Calculated properties

stepped Rh(211) with one Rh atom at a depth of 0.7 Å replaced by In | rev-vdW-DF2 (remark: this method missed its lab check on pure metals) | E_form(In_Rh) with respect to InH3(g) − 3/2 H2(g) and solid Rh -3.78 eV | segregation energy E_seg with respect to the same type of site at a depth of 4.5 Å (negative if this site is favoured) -1.64 eV
Si in place of one Ti atom in the top plane of the Si/Ti-terminated C54-TiSi2(131) surface, axes a < b < c | BEEF-vdW on rescaled rev-vdW-DF2 geometries (remark: the same calculation in rev-vdW-DF2 missed its lab check on pure metals) | substitutional energy of Si at the Ti site (μ_Si and μ_Ti from the pure solids) 1.41 eV | segregation energy E_seg with respect to the same type of site at a depth of 4.6 Å (negative if this site is favoured) -2.44 eV
Ta substituting for one Mo atom at a depth of 1.2 Å in Si-terminated hexagonal MoSi2(10-11) | r2SCAN+rVV10 on rescaled rev-vdW-DF2 geometries (remark: the same calculation in rev-vdW-DF2 missed its lab check on pure metals) | substitutional energy of Ta at the Mo site (μ_Ta and μ_Mo from the pure solids) 0.16 eV | segregation energy E_seg with respect to the same type of site at a depth of 4.6 Å (negative if this site is favoured) 0.07 eV